Computed values

At the kinetic Monte Carlo on PET-MAD (a learned potential) level, oxygen on Ru(0001), after 3 L of O2 at 300 K shows an atomic oxygen coverage Θ of 0.55 ML.

According to kinetic Monte Carlo on the mean of r²SCAN and BEEF-vdW, oxygen adsorbed on W(110) after dosing 2 L O2 at 450 K has an atomic oxygen coverage Θ of 0.18 ML.

At the kinetic Monte Carlo on the mean of r²SCAN and BEEF-vdW level, oxygen on a monolayer of Pd on Au(111), after 30 L of O2 at 400 K shows an atomic oxygen coverage Θ of 0.19 ML.